uptake of one C<sub>6</sub>H<sub>6</sub>O<sub>3</sub> by aqueous [WO<sub>3</sub>(OH)]⁻ to form [WO<sub>2</sub>(C<sub>6</sub>H<sub>5</sub>O<sub>3</sub>)(OH)<sub>2</sub>]⁻, ligand, in any protonation state: maltolate | r2SCAN-D4/SMD//B3LYP-D4 with no outer waters (remark: not checked against measurements, and ωB97M-V/SMD's mean absolute error on binding constants is 9.3 log units) | log K at 25 °C 4.1
Ru(OH)<sub>4</sub>(H<sub>2</sub>O)<sub>2</sub> + C<sub>2</sub>H<sub>5</sub>NO<sub>2</sub> = Ru(C<sub>2</sub>H<sub>4</sub>NO<sub>2</sub>)(OH)<sub>3</sub>(H<sub>2</sub>O) + 2 H<sub>2</sub>O (aqueous), ligand, in any protonation state: glycinate | LC-ωPBE-D3(BJ)/SMD//B3LYP-D4 with no outer waters (remark: not checked against measurements, and ωB97M-V/SMD's mean absolute error on binding constants is 9.3 log units) | log K at 25 °C 12.8